r²SCAN predicts that MgIn3Ga in P-1 has an abs. cross section per particle volume (small sphere in water, 400–700 nm) of 5.0 μm²/μm³ and an abs. cross section per particle volume (small sphere in water, 700–1350 nm) of 1.4 μm²/μm³.